According to DFT (r2SCAN), GdNiGe (Pnma) (remark: metallic, and in good metals electrons carry most of the heat) has a ratio of bulk modulus to shear modulus of 1.81, a longitudinal wave velocity of 4.53 km/s, a speed of sound (transverse waves) of 2.56 km/s, an average speed of sound of 2.84 km/s, a Debye characteristic temperature of 323 K and a minimum lattice contribution to the thermal conductivity of 0.78 W m-1 K-1.
At the DFT (r2SCAN) level, tetragonal CsCo<sub>2</sub>S<sub>2</sub> (I4/mmm, No. 139) shows a (ρλ)_max (worst transport axis) of 860 ×10⁻¹⁶ Ω m².